Calculated properties

- gaseous S(OiPr)2, name: diisopropoxosulfur: ωB97M-V//ωB97X-D3(BJ) S 3p weight in the hole orbital created by vertical ionization 76 %, O 2p weight in the hole orbital created by vertical ionization 15 %, C 2p weight in the hole orbital created by vertical ionization 4 %, r$_{rms}$ (ionized orbital, vertical ionization) 1.5 Å